DFT results

## orthorhombic AlSbO4 [Pnc2, No. 30]
r2SCAN results
hole eff. mass (c direction): 1.5 mₑ
effective mass of holes in the b direction: 3.0 mₑ
m*_h,a: 7.5 mₑ

## SrLaAgSe3 [Pnma]
r2SCAN+rVV10 results
effective mass of holes in the b direction: 1.2 mₑ
hole eff. mass (c direction): 1.3 mₑ
m*_h,a: 1.8 mₑ

## tetragonal Li2GaAlSe4 [I-4, No. 82]
r2SCAN results
m_h* (ab plane): 1.1 mₑ
hole eff. mass (c direction): 0.72 mₑ

## Hf2N2Se [P63/mmc]
r2SCAN results
m_h* (ab plane): 0.63 mₑ
hole eff. mass (c direction): 0.30 mₑ

## monoclinic C8H4ClN2OTl [P21/c, No. 14]
r2SCAN+rVV10 results
effective mass of holes in the b direction: 7.9 mₑ
m*_h,a: 16 mₑ

## monoclinic K2Sc2NpS6 [C2/m, No. 12]
r2SCAN+rVV10 results
effective mass of holes in the b direction: 3.6 mₑ
m*_h,a: 7.6 mₑ

## rhombohedral MgRuF6 [R-3, No. 148]
r2SCAN results
hole eff. mass (c direction): 21 mₑ

## rhombohedral K3Pr3ZrS8 [R-3m, No. 166]
r2SCAN+rVV10 results
m_h* (ab plane): 0.69 mₑ
hole eff. mass (c direction): 7.0 mₑ

## orthorhombic La2AgAlTe5 [Cmc21, No. 36]
r2SCAN+rVV10 results
hole eff. mass (c direction): 0.64 mₑ
m*_h,a: 0.91 mₑ
effective mass of holes in the b direction: 2.2 mₑ

## trigonal Rb3Zn2CoF9 [P-3m1, No. 164]
r2SCAN+U results
m_h* (ab plane): 43 mₑ

## monoclinic C2H7N4O5PZn [P21/c, No. 14]
r2SCAN+rVV10 results
effective mass of holes at 8° to the ab-plane normal: 22 mₑ
effective mass of holes in the b direction: 31 mₑ

## triclinic Ca2B8O13(OH)2 [P-1, No. 2]
r2SCAN results
effective hole mass 19° away from the [101] direction: 8.0 mₑ
effective hole mass 19° away from the [11−1] direction: 37 mₑ
effective hole mass 23° away from the [1−1−1] direction: 39 mₑ

## monoclinic CsHS3 [P21, No. 4]
r2SCAN+rVV10 results
m*_h,a: 1.2 mₑ
effective mass of holes in the b direction: 8.1 mₑ

## RbYZnCl6 [P-31c]
r2SCAN+rVV10 results
m_h* (ab plane): 6.7 mₑ

## trigonal LiBaFeF6 [P312, No. 149]
r2SCAN+U results
m_h* (ab plane): 9.5 mₑ
hole eff. mass (c direction): 9.6 mₑ

## rhombohedral WO3 [R-3c, No. 167]
r2SCAN results
m_h* (ab plane): 3.2 mₑ
hole eff. mass (c direction): 3.5 mₑ